Simulation summary

Si0.5Ge0.5(100), with OH on each dimer's Si and H on its Ge, on alternate sides of the row, F atom (in F6Mo; bonded to Mo; accepting an H bond from O; one of 5 alike) of reacted MoF6 (split into F5Mo (on Ge) and F (on Si)), coverage 0.82 per nm²; r²SCAN+rVV10 (remark: one random arrangement of the alloy; other products may be lower); bond length F-Mo: 1.89 Å; hydrogen-bond length from H to its acceptor (accepted from O): 1.87 Å; height above the adsorbate-free surface's top heavy atom: 0.8 Å